Simulation summary

We ran r2SCAN meta-GGA on Tl2MnSe4 [I-4c2] and found that its ρ_calc is 5.36 g cm⁻³, its energy above the lowest-energy combination of other phases is 123 meV/atom and its crystal binding energy relative to isolated atoms is 2.88 eV per atom.
When EuS (Fm-3m) is measured, the formation enthalpy is -106.7 kcal/mol (298 K). When rock-salt europium monosulfide is calculated with r2SCAN+rVV10, the formation energy is -2.49 eV per atom.
When rubidium carbodiimide [C2/m] is calculated with r2SCAN meta-GGA, the ρ_calc is 3.39 g cm⁻³, the energy above the lowest-energy combination of other phases is -286 meV/atom and the crystal binding energy relative to isolated atoms is 4.30 eV per atom.
When TlBa2NbO6 [Fm-3m] is calculated with HSE06 with spin-orbit coupling, the difference between the direct and fundamental band gaps (HSE06+SOC) is 0.32 eV and the SOC-induced band gap narrowing (HSE06) is 0.04 eV.